compound, space group, case, method, result
CsRb2Br3, P-3m1, lattice parameters set to CsRb2Cl3 values, DFT-HSE06, calculated minimum direct energy gap 5.772 eV
Sc2InAlN4, R-3m, +1% uniaxial deformation along [0001], DFT-HSE06, calculated minimum direct energy gap 3.372 eV
InGa3BP5, R3m, -, DFT-HSE06, calculated minimum direct energy gap 0.888 eV; directionally averaged hole effective mass (harmonic mean) 0.289 mₑ
BaLuO6Br, P312, at 6 GPa, HSE03, calculated minimum direct energy gap 2.794 eV
GaAl2P2Sb, Imm2, -, TASK, calculated minimum direct energy gap 1.573 eV
CaSiSeO6, P312, -, GW (G₀W₀@PBE), calculated minimum direct energy gap 6.129 eV
Cd2PbSTe2, P3m1, lattice parameters set to Cd2HgSTe2 values, PBEsol+D3(BJ), calculated minimum direct energy gap 1.126 eV
BeCuAlSe3, Cm, -, PBE0, calculated minimum direct energy gap 3.148 eV
In2C3N6, C2/m, -, DFT-HSE06, calculated minimum direct energy gap 2.917 eV
YLuInF7, Amm2, -, DFT-r2SCAN, calculated minimum direct energy gap 4.838 eV
AlBN2, Pmc21, external pressure of 6 GPa, DFT-HSE06, calculated minimum direct energy gap 6.212 eV
Sc3Ga2N5, R-3m, on the lattice of Sc3In2N5, BLYP, calculated minimum direct energy gap 1.665 eV